First-principles data

alpha-bismuth ferrite, Y atom occupying a Bi lattice site, substitution level 1/8; r2SCAN+rVV10; net spin moment of the cell 0.000 μB; largest spin moment on one atom 3.904 μB